Compound & System & Method & Remark & Ga 2p3/2 binding energy (referenced to the Fermi level, calibrated to one measured line) [eV] \\
\hline
pristine Ir(111) & Ga atom (in C2H5Ga; bonded to C, and to 3 Ir of the surface) of reacted GaEt3 (split into C2H5Ga (on Ir) and 2 × C2H5 (on Ir)), adsorbed at a surface density of 0.98 × 10¹⁴ per cm² & PBEsol ΔSCF on r2SCAN+rVV10 geometries & its lab check passed, but had no case like this; its calibration, in a metal, may not carry over; other products may be lower & 1116.07 \\